| compound | space group | case | functional | remark | result |
|---|---|---|---|---|---|
| Mo₃NbV₂S₁₂ (molybdenum niobium vanadium sulfide) | - | isolated sheet | LDA | doubtful: it includes the strain energy of another functional's geometry | enthalpy of mixing from the two-dimensional end members MoVS₄ and MoNbS₄ of the same structure type 2.368 meV per atom |
| L12 ZrIr3 | Pm-3m | (111) surface, 11.5 Å film | PBE | - | mean nearest-neighbour distance 2.763 Å; extent of the slab's atomic coordinates along the surface normal 9.175 Å; separation of the closest pair of atoms 2.746 Å |
| ZrTi3Si4 | Pm | neutral B interstitial, 32-atom cell, from the pure elements | PBE | - | ΔEf 1.0 eV |
| KRbAgAlF₆ | No. 216 | neutral F vacancy (V_F), 40-atom host supercell | PBEsol | - | total magnetic moment per cell 1 μ_B; maximum atom-resolved spin moment 0.160 μ_B |
| Mg3ZnSnSiO8 | R3m | - | r2SCAN | doubtful: two programs disagree under PBEsol | mh* (harmonic average over directions) 1.922 m₀ |
| TiZr₂S₆ (titanium zirconium sulfide) | - | isolated sheet | PBEsol | - | mean nearest-neighbour distance 2.471 Å; vertical distance between the top and bottom atoms 2.967 Å; unit-cell edge length a 3.549 Å; b-axis lattice constant 18.41 Å; mean interatomic distance between zirconium and its 6 nearest neighbouring atoms 2.537 Å |
| Zn₂LaCP | No. 99 | - | PBE | - | unit-cell edge length a 3.975 Å; lattice constant c 5.879 Å; crystal density 5.590 g/cc; mean nearest-neighbour distance 2.286 Å; mean interatomic distance between phosphorus and its 8 nearest neighbouring atoms 2.851 Å |
| intermetallic HfNbAl₆ | No. 12 | - | PBE | - | D(E) averaged from about 0.4 eV below to about 0.4 eV above EF 0.274 states/eV per atom |
| Ti2SiGe | P21/m | (010) surface, 9.1 Å film | LDA | - | work function φ 4.1 eV |
| W₄S₇Te | No. 156 | - | HSE06 | - | calculated largest gap near EF 0.875 eV; calculated highest occupied to lowest unoccupied eigenvalue gap 0.875 eV |
| ZnWO₄ (zinc tungsten oxide) | - | thin (001)-oriented layer, ~7 Å thick, outermost O replaced by S | HSE06 | - | calculated Eg^dir 2.785 eV |
| TaP | P-6m2 | (11-20) surface, 11.6 Å film | LDA | - | work function φ 4.5 eV |